Task: estimate the DFT (r2SCAN) result for Ti₃Fe₂Cu (P4/mmm).
Answer: R at λ = 450 nm 47 %, R at λ = 550 nm 48 %, R at λ = 633 nm 52 % and R at λ = 650 nm 53 %